Formula, System, Functional, Remark, BE(C 1s) relative to E_vac of the surface prior to adsorption (single-line experimental calibration) [eV]
amorphous InGaZnO4 bearing 6.9 OH groups per square nanometer, "C atom (in C8H19N2Ta; bonded to 3 H and C; one of 5 alike) of the adsorbed product of the step O-H* + O-Ta(NtBu)(NEt2)2* → (O)2Ta(NtBu)(NEt2)* + HNEt2 (earlier: Ta(NtBu)(NEt2)3 binds at O-H and loses NEt2 as HNEt2), coverage 0.86 per nm²", HSE06 ΔSCF on r²SCAN+rVV10 geometries, "its lab check passed, but had no case like this; one small patch, and a learned potential made the glass; the surface is metastable, as it has a lower form; the product may have lower forms", 288.93
"hydroxylated wurtzite ZnO(0001), with 5.6 bridging OH per nm²", "C atom (bonded to O and Mo; one of 5 alike) of intact adsorbed Mo(CO)6, coverage 0.92 per nm²", r²SCAN ΔSCF on r²SCAN+rVV10 geometries, "its lab check passed, but had no case like this; the slab has an unscreened polarization field; the slab's own field lowers the top's lines by roughly 0.2 eV against the substrate's; a bond of the surface opens", 289.75
hydroxylated anatase TiO2(001) surface (4.7 terminal OH/nm²), "C atom (in C7H18NSi, which has no bond to the surface; bonded to 3 H and Si; C-Si 1.86 Å) of reacted trimethyl(pyrrolidino)silane (turned into C7H18NSi (with H from the slab, with no bond to the surface)), coverage 0.78 per nm²", HSE06 ΔSCF on r²SCAN+rVV10 geometries, "its lab check passed, but had no case like this; the real surface's full reconstruction is left out; other products may be lower", 291.10
hydroxylated (-111) surface of monoclinic HfO2 with 2.3 terminal and 2.3 bridging OH groups per nm², "C atom (in a molecule with no bond to the surface; bonded to 3 H and C; one of 2 alike) of intact adsorbed Ru(EtCp)2, coverage 0.76 per nm²", PBEsol ΔSCF on r²SCAN+rVV10 geometries, "its lab check passed, but had no case like this", 289.77